Calculated properties

1. WRu$_{2}$ (I4$_{1}$/amd, tetragonal): PBEsol lowest optical phonon frequency at Γ (imaginary shown as negative) 67.51 cm^-1
2. Sc$_{3}$ZnGa$_{3}$Ge$_{2}$ (P$\bar{6}$2m, hexagonal): PET-OMat-S (machine-learned potential) lowest optical phonon frequency at Γ (imaginary shown as negative) 73.12 cm^-1
3. PdCu$_{4}$Zn$_{5}$ (P4/mmm, tetragonal): PBEsol lowest optical phonon frequency at Γ (imaginary shown as negative) 68.67 cm^-1
4. Fe$_{4}$Ni$_{5}$ (I4/mmm, tetragonal): MACE-MPA-0 (machine-learned potential) lowest optical phonon frequency at Γ (imaginary shown as negative) 148.4 cm^-1
5. Y$_{2}$RuIn$_{3}$ (P6$_{3}$/mmc, hexagonal): PET-MAD-S 1.6 (machine-learned potential) lowest optical phonon frequency at Γ (imaginary shown as negative) 33.33 cm^-1
6. NiAgSe$_{3}$ (C2/m, monoclinic): PBEsol lowest optical phonon frequency at Γ (imaginary shown as negative) 54.88 cm^-1
7. TaCo4Ga3 (I4/mmm): PBEsol lowest optical phonon frequency at Γ (imaginary shown as negative) 146.1 cm^-1
8. SrLaCoH6 (F-43m): PET-OMat-S (machine-learned potential) lowest optical phonon frequency at Γ (imaginary shown as negative) 131.7 cm^-1
9. strontium zinc oxide (SrZnO$_{2}$) (R$\bar{3}$m, rhombohedral): MACE-MPA-0+D3(BJ) (machine-learned potential) lowest optical phonon frequency at Γ (imaginary shown as negative) 124.7 cm^-1
10. Mg$_{2}$PtPd$_{3}$ (Cmmm, orthorhombic): PBEsol lowest optical phonon frequency at Γ (imaginary shown as negative) 104.4 cm^-1
11. CaSc$_{4}$Zn$_{5}$ (P4/mmm, tetragonal): PET-OMat-S (machine-learned potential) lowest optical phonon frequency at Γ (imaginary shown as negative) 58.63 cm^-1
12. AuZn$_{2}$Ga (P4/mmm, tetragonal): PET-MAD-S 1.6 (machine-learned potential) lowest optical phonon frequency at Γ (imaginary shown as negative) 53.26 cm^-1
13. ScPtNiSn (F$\bar{4}$3m, cubic): PBEsol lowest optical phonon frequency at Γ (imaginary shown as negative) 53.80 cm^-1
14. Mg$_{2}$Zn$_{3}$SSe$_{4}$ (Cm, monoclinic): PBEsol lowest optical phonon frequency at Γ (imaginary shown as negative) 46.14 cm^-1
15. HfCu$_{2}$Al (P6$_{3}$/mmc, hexagonal): PET-OMat-S (machine-learned potential) lowest optical phonon frequency at Γ (imaginary shown as negative) 96.01 cm^-1
16. K$_{2}$BaCd$_{2}$Te$_{4}$ (C2/m, monoclinic): SevenNet-0 (machine-learned potential) lowest optical phonon frequency at Γ (imaginary shown as negative) 31.44 cm^-1